amorphous In-Zn oxide (In:Zn = 1:1), Zn atom (bonded to 4 O at 1.91 to 2.06 Å), defect-free, quenched sample 4; r2SCAN (remark: such values missed their lab check; a learned potential made the glass); zinc-67 quadrupolar coupling C_Q: 22.3 MHz; asymmetry ηQ of the quadrupole coupling tensor: 0.61
Si(100) (2×1) reconstructed surface with every dimer atom capped by one H, reaction TiI4 → TiI3* + I* (opening one of the surface's Si-Si bonds), slab cell with a surface area of 1.18 nm²; r2SCAN+rVV10 (remark: not checked against measurements); reaction energy from the separated reactants to the adsorbed products: 0.58 eV
MeOH adsorbed on bare RuO2(110), coverage 0.85 per nm², intact; r2SCAN+rVV10 (remark: the slab's magnetism is unchecked; the slab's magnetism is probably much exaggerated); Bader net charge on the adsorbed molecule or its fragments: 0.12 e; work function change upon adsorption: -0.50 eV; absolute net spin population of the adsorbate from Hirshfeld analysis: 0.01 μB
dissociation of adsorbed MoO2Cl2 into adsorbed MoO2Cl and Cl on H-precovered Mo(321) (10.8 H atoms per nm²), lateral cell area: 1.11 nm²; harmonic transition-state theory on RPBE//rev-vdW-DF2 (remark: the layer rearranges into a higher form than its reference, and a lower one may exist; may be too fast, as any rise to the separated fragments isn't counted); log10(reaction probability per collision from the gas) at 300 °C, site blocking by the layer ignored: 0.0